At the r2SCAN level, K5(CN2)3 [Im-3m] shows a volume-specific absorption cross-section σ<sub>abs</sub>/V of a small sphere in H₂O (400–700 nm) of 0.04 μm²/μm³ and a volume-specific absorption cross-section σ<sub>abs</sub>/V of a small sphere in H₂O (700–1350 nm) of 0.19 μm²/μm³. At the r2SCAN level, cubic CdHoNi<sub>4</sub> [F-43m] shows a volume-specific absorption cross-section σ<sub>abs</sub>/V of a small sphere in H₂O (400–700 nm) of 21 μm²/μm³ and a volume-specific absorption cross-section σ<sub>abs</sub>/V of a small sphere in H₂O (700–1350 nm) of 3.9 μm²/μm³. According to r2SCAN, orthorhombic CaGeNRu<sub>2</sub> [Cmcm] has a volume-specific absorption cross-section σ<sub>abs</sub>/V of a small sphere in H₂O (400–700 nm) of 14 μm²/μm³ and a volume-specific absorption cross-section σ<sub>abs</sub>/V of a small sphere in H₂O (700–1350 nm) of 5.8 μm²/μm³. According to r²SCAN+rVV10, monoclinic BiRhSr [P2<sub>1</sub>/c] has a volume-specific absorption cross-section σ<sub>abs</sub>/V of a small sphere in H₂O (400–700 nm) of 20 μm²/μm³ and a volume-specific absorption cross-section σ<sub>abs</sub>/V of a small sphere in H₂O (700–1350 nm) of 5.8 μm²/μm³. According to r2SCAN, orthorhombic GeNbTa [Fmmm] has a volume-specific absorption cross-section σ<sub>abs</sub>/V of a small sphere in H₂O (400–700 nm) of 12 μm²/μm³ and a volume-specific absorption cross-section σ<sub>abs</sub>/V of a small sphere in H₂O (700–1350 nm) of 5.1 μm²/μm³. According to r2SCAN, Y2Ir4CuGe3 [P-4m2] has a volume-specific absorption cross-section σ<sub>abs</sub>/V of a small sphere in H₂O (400–700 nm) of 16 μm²/μm³ and a volume-specific absorption cross-section σ<sub>abs</sub>/V of a small sphere in H₂O (700–1350 nm) of 5.0 μm²/μm³. According to r2SCAN, tetragonal Ga<sub>2</sub>IrPtSr [P4/nmm] has a volume-specific absorption cross-section σ<sub>abs</sub>/V of a small sphere in H₂O (400–700 nm) of 21 μm²/μm³ and a volume-specific absorption cross-section σ<sub>abs</sub>/V of a small sphere in H₂O (700–1350 nm) of 5.6 μm²/μm³. At the r2SCAN level, La4PtZn3 [P4/mmm] shows a volume-specific absorption cross-section σ<sub>abs</sub>/V of a small sphere in H₂O (400–700 nm) of 22 μm²/μm³ and a volume-specific absorption cross-section σ<sub>abs</sub>/V of a small sphere in H₂O (700–1350 nm) of 5.6 μm²/μm³. According to r2SCAN, triclinic GeNiTa<sub>2</sub> [P-1] has a volume-specific absorption cross-section σ<sub>abs</sub>/V of a small sphere in H₂O (400–700 nm) of 12 μm²/μm³ and a volume-specific absorption cross-section σ<sub>abs</sub>/V of a small sphere in H₂O (700–1350 nm) of 4.9 μm²/μm³. At the r2SCAN level, Ni2PtCu2Ga2 [C2/m] shows a volume-specific absorption cross-section σ<sub>abs</sub>/V of a small sphere in H₂O (400–700 nm) of 19 μm²/μm³ and a volume-specific absorption cross-section σ<sub>abs</sub>/V of a small sphere in H₂O (700–1350 nm) of 5.2 μm²/μm³. At the r2SCAN level, Pd7AuGe2 [I4/mmm] shows a volume-specific absorption cross-section σ<sub>abs</sub>/V of a small sphere in H₂O (400–700 nm) of 19 μm²/μm³ and a volume-specific absorption cross-section σ<sub>abs</sub>/V of a small sphere in H₂O (700–1350 nm) of 4.9 μm²/μm³. According to r2SCAN, cubic InZn<sub>7</sub> [Fm-3m] has a volume-specific absorption cross-section σ<sub>abs</sub>/V of a small sphere in H₂O (400–700 nm) of 6.6 μm²/μm³ and a volume-specific absorption cross-section σ<sub>abs</sub>/V of a small sphere in H₂O (700–1350 nm) of 0.22 μm²/μm³. According to r2SCAN, monoclinic Cu<sub>2</sub>La<sub>3</sub>Si<sub>4</sub> [C2/m] has a volume-specific absorption cross-section σ<sub>abs</sub>/V of a small sphere in H₂O (400–700 nm) of 15 μm²/μm³ and a volume-specific absorption cross-section σ<sub>abs</sub>/V of a small sphere in H₂O (700–1350 nm) of 5.4 μm²/μm³. According to r2SCAN, tetragonal InRh<sub>2</sub>Sc<sub>3</sub> [P4/mmm] has a volume-specific absorption cross-section σ<sub>abs</sub>/V of a small sphere in H₂O (400–700 nm) of 18 μm²/μm³ and a volume-specific absorption cross-section σ<sub>abs</sub>/V of a small sphere in H₂O (700–1350 nm) of 7.2 μm²/μm³. According to r2SCAN, tetragonal Ir<sub>5</sub>Ti<sub>4</sub>Y [P4/mmm] has a volume-specific absorption cross-section σ<sub>abs</sub>/V of a small sphere in H₂O (400–700 nm) of 9.4 μm²/μm³ and a volume-specific absorption cross-section σ<sub>abs</sub>/V of a small sphere in H₂O (700–1350 nm) of 5.3 μm²/μm³. According to r²SCAN+rVV10, rhombohedral Te<sub>2</sub>Ti [R-3m] has a volume-specific absorption cross-section σ<sub>abs</sub>/V of a small sphere in H₂O (400–700 nm) of 13 μm²/μm³ and a volume-specific absorption cross-section σ<sub>abs</sub>/V of a small sphere in H₂O (700–1350 nm) of 9.3 μm²/μm³. According to r2SCAN, AgZn4Ga5 [C2/m] has a volume-specific absorption cross-section σ<sub>abs</sub>/V of a small sphere in H₂O (400–700 nm) of 5.3 μm²/μm³ and a volume-specific absorption cross-section σ<sub>abs</sub>/V of a small sphere in H₂O (700–1350 nm) of 1.3 μm²/μm³. At the r2SCAN level, Pt6AuZn [P4/mmm] shows a volume-specific absorption cross-section σ<sub>abs</sub>/V of a small sphere in H₂O (400–700 nm) of 15 μm²/μm³ and a volume-specific absorption cross-section σ<sub>abs</sub>/V of a small sphere in H₂O (700–1350 nm) of 2.8 μm²/μm³. According to r2SCAN, tetragonal GaZn<sub>4</sub>Zr<sub>5</sub> [P4/mmm] has a volume-specific absorption cross-section σ<sub>abs</sub>/V of a small sphere in H₂O (400–700 nm) of 13 μm²/μm³ and a volume-specific absorption cross-section σ<sub>abs</sub>/V of a small sphere in H₂O (700–1350 nm) of 4.1 μm²/μm³. According to r2SCAN, tetragonal AuPt<sub>2</sub> [I4/mmm] has a volume-specific absorption cross-section σ<sub>abs</sub>/V of a small sphere in H₂O (400–700 nm) of 15 μm²/μm³ and a volume-specific absorption cross-section σ<sub>abs</sub>/V of a small sphere in H₂O (700–1350 nm) of 2.8 μm²/μm³. According to r2SCAN, tetragonal Al<sub>3</sub>CoCu<sub>2</sub> [P4/mmm] has a volume-specific absorption cross-section σ<sub>abs</sub>/V of a small sphere in H₂O (400–700 nm) of 13 μm²/μm³ and a volume-specific absorption cross-section σ<sub>abs</sub>/V of a small sphere in H₂O (700–1350 nm) of 5.5 μm²/μm³. According to r2SCAN, Ba3CaAu [Pm-3m] has a volume-specific absorption cross-section σ<sub>abs</sub>/V of a small sphere in H₂O (400–700 nm) of 69 μm²/μm³ and a volume-specific absorption cross-section σ<sub>abs</sub>/V of a small sphere in H₂O (700–1350 nm) of 5.7 μm²/μm³. At the r2SCAN level, orthorhombic Ag<sub>5</sub>AuLa<sub>6</sub> [Cmmm] shows a volume-specific absorption cross-section σ<sub>abs</sub>/V of a small sphere in H₂O (400–700 nm) of 28 μm²/μm³ and a volume-specific absorption cross-section σ<sub>abs</sub>/V of a small sphere in H₂O (700–1350 nm) of 7.7 μm²/μm³. At the r2SCAN level, orthorhombic Cu<sub>5</sub>RuY<sub>6</sub> [Cmmm] shows a volume-specific absorption cross-section σ<sub>abs</sub>/V of a small sphere in H₂O (400–700 nm) of 25 μm²/μm³ and a volume-specific absorption cross-section σ<sub>abs</sub>/V of a small sphere in H₂O (700–1350 nm) of 8.6 μm²/μm³. According to r2SCAN, tetragonal HLaNiSi [P4/nmm] has a volume-specific absorption cross-section σ<sub>abs</sub>/V of a small sphere in H₂O (400–700 nm) of 20 μm²/μm³ and a volume-specific absorption cross-section σ<sub>abs</sub>/V of a small sphere in H₂O (700–1350 nm) of 11 μm²/μm³. According to r2SCAN, tetragonal AgPdScY [P4mm] has a volume-specific absorption cross-section σ<sub>abs</sub>/V of a small sphere in H₂O (400–700 nm) of 31 μm²/μm³ and a volume-specific absorption cross-section σ<sub>abs</sub>/V of a small sphere in H₂O (700–1350 nm) of 8.3 μm²/μm³. At the r2SCAN level, hexagonal Cu<sub>2</sub>InZr [P6<sub>3</sub>/mmc] shows a volume-specific absorption cross-section σ<sub>abs</sub>/V of a small sphere in H₂O (400–700 nm) of 12 μm²/μm³ and a volume-specific absorption cross-section σ<sub>abs</sub>/V of a small sphere in H₂O (700–1350 nm) of 4.6 μm²/μm³. At the r2SCAN level, Chevrel-phase BaMo<sub>6</sub>S<sub>8</sub> shows a volume-specific absorption cross-section σ<sub>abs</sub>/V of a small sphere in H₂O (400–700 nm) of 6.3 μm²/μm³ and a volume-specific absorption cross-section σ<sub>abs</sub>/V of a small sphere in H₂O (700–1350 nm) of 1.4 μm²/μm³. At the r2SCAN level, tetragonal AsCaRh [I4<sub>1</sub>md] shows a volume-specific absorption cross-section σ<sub>abs</sub>/V of a small sphere in H₂O (400–700 nm) of 23 μm²/μm³ and a volume-specific absorption cross-section σ<sub>abs</sub>/V of a small sphere in H₂O (700–1350 nm) of 7.6 μm²/μm³. According to r2SCAN, B2 MgTb has a volume-specific absorption cross-section σ<sub>abs</sub>/V of a small sphere in H₂O (400–700 nm) of 18 μm²/μm³ and a volume-specific absorption cross-section σ<sub>abs</sub>/V of a small sphere in H₂O (700–1350 nm) of 5.3 μm²/μm³. At the r²SCAN+rVV10 level, orthorhombic Te<sub>3</sub>Ti [Cmcm] shows a volume-specific absorption cross-section σ<sub>abs</sub>/V of a small sphere in H₂O (400–700 nm) of 10 μm²/μm³ and a volume-specific absorption cross-section σ<sub>abs</sub>/V of a small sphere in H₂O (700–1350 nm) of 4.7 μm²/μm³. At the r2SCAN level, monoclinic Ga<sub>3</sub>Pd<sub>2</sub>Sr<sub>4</sub> [C2/m] shows a volume-specific absorption cross-section σ<sub>abs</sub>/V of a small sphere in H₂O (400–700 nm) of 35 μm²/μm³ and a volume-specific absorption cross-section σ<sub>abs</sub>/V of a small sphere in H₂O (700–1350 nm) of 5.5 μm²/μm³.